{"formula": "Ni3Pt3Fe2", "sg": "#99", "case": "+2% uniaxial strain along [001]", "xc": "EAM (force field)", "volume per atom [Å^3/atom]": 12}
{"formula": "ZnCdSeTe", "sg": "#156", "xc": "PBE", "volume per atom [Å^3/atom]": 29}